Computed values

formula; symmetry; case; functional; remark; result
(100)-oriented orthorhombic Sr-Mg-Pt-Ga compound SrMgPtGa2 surface; Imm2, orthorhombic; t_film = 4.4 Å; HSE; -; theoretical VBM–CBM gap 0.00 eV
LaY3Au4Ge4; C2/m; -; HSE; doubtful: it includes the strain energy of another functional's geometry; ΔH_mix relative to LaAuGe (P63/mmc) and YAuGe (P63/mmc) 2.090 meV atom⁻¹
monoclinic Mg2Sn2GeO8; C2, monoclinic; -; BLYP; -; effective mass of electrons 0.32 m0
(11-20)-oriented hexagonal Ti-Cu-Al compound TiCuAl surface; P-6m2, hexagonal; t_film = 8.4 Å; GGA-PBEsol; -; work function 4.49 eV
tetragonal vanadium rhodium silicide (V5RhSi2); P-4m2, tetragonal; v(V)^{0} (site 1 of 2), 32-atom simulation cell; GGA-PBEsol; -; density of states within about 0.4 eV of the Fermi energy 0.780 states/eV per atom
hexagonal yttrium aluminum silicide (YAlSi); P-62m, hexagonal; (10-10) face, t_film = 18.1 Å; HSE; -; work function 3.08 eV
Pt3CuAl2; P4/mmm; neutral Cu vacancy, 24-atom cell; optB88-vdW; -; density of states within about 0.4 eV of the Fermi energy 0.315 states/eV per atom
(010)-oriented monoclinic Zr-Co-Ni compound Zr2CoNi surface; P21/m, monoclinic; t_film = 8.0 Å; vdW-DF3-opt1; -; work function 4.17 eV
La2Ni4GaSi3; P-4m2; neutral Ni vacancy (site 3 of 3), 30-atom cell; GGA-PBEsol; -; density of states within about 0.4 eV of the Fermi energy 0.707 states/eV per atom
tetragonal strontium lanthanum germanide (SrLaGe4); I-4m2, tetragonal; (100) face, t_film = 6.7 Å; r²SCAN; -; work function 3.51 eV
tetragonal cesium platinum hydride (Cs3PtH5); P4/mbm, tetragonal; Ag(Pt), site fraction 1/4; HSE; -; "theoretical occupied-unoccupied gap 1.359 eV; total spin moment ms of the cell 1 μB; highest spin moment of any atom 0.200 μB"
tetragonal Ru-Al compound RuAl3; P42/mnm, tetragonal; In(Al) (9-fold site), site fraction 1/24; GGA-PBEsol; -; theoretical occupied-unoccupied gap 0.034 eV
(11-20)-oriented trigonal Ni-Cu-Al compound Ni2CuAl2 surface; P3m1, trigonal; t_film = 4.0 Å; HSE; -; work function 4.52 eV
tetragonal zirconium molybdenum nitride (ZrMoN); P4/nmm, tetragonal; (100) face, t_film = 4.8 Å; DFT-LDA; -; work function 3.81 eV
orthorhombic Ag-Cu-Au compound Ag12CuAu; Cmmm, orthorhombic; -; EAM (force field); -; "speed of sound (shear waves, polycrystal) 1.721 km s⁻¹; ΘD (elastic) 225.6 K"
Cs2PdS2; Immm; P substituting for S, 1 in 14; HSE; -; "unit-cell parameter a 3.722 Å; b 7.583 Å; unit-cell edge length c 10.47 Å; average distance from the dopant site to its 2 nearest neighbors 2.310 Å; atomic volume change ΔΩ/Ω0 0.577 %"
monoclinic Ir-Co compound Ir2Co5; C2/m, monoclinic; -; GGA-PBEsol; -; formation enthalpy 0.04 eV/atom
orthorhombic Hf-W compound Hf5W; Cmmm, orthorhombic; -; r²SCAN; -; "mass per unit volume 14.09 g/cm^3; mean NN distance 2.878 Å; unit-cell parameter a 4.901 Å; b 15.31 Å; unit-cell edge length c 3.380 Å; average distance between Hf and its 12 nearest neighbours 3.154 Å"
tetragonal Zn-Al compound ZnAl; P4/mmm, tetragonal; Cd(Zn), site fraction 1/16; GGA-PBEsol; -; substitution energy E_sub 0.43 eV
monoclinic Bi2Sb2S3Te3; P2/m, monoclinic; 2D sheet, 1 ML; rVV10; doubtful: the gap is so narrow that the bands may be inverted; effective mass of electrons 0.14 m0
hexagonal platinum telluride (Pt2Te); P63/mmc, hexagonal; (10-11) face, t_film = 12.6 Å; HSE; -; work function 5.04 eV
LaThPt4Si4; Cmmm; -; GGA-PBEsol; -; formation enthalpy -1.07 eV/atom
rhombohedral Fe-Ga compound Fe3Ga2; R-3m, rhombohedral; Sn(Ga), site fraction 1/14; GGA-PBEsol; -; "density of states within about 0.4 eV of the Fermi energy 0.690 states/eV per atom; spin polarisation in the vicinity of the Fermi level -30.05 %; total spin moment ms of the cell 43.07 μB; highest spin moment of any atom 2.303 μB"
Sn2Te3; R-3m; sheet, 1 layer; r2SCAN+rVV10; -; formation enthalpy -0.17 eV/atom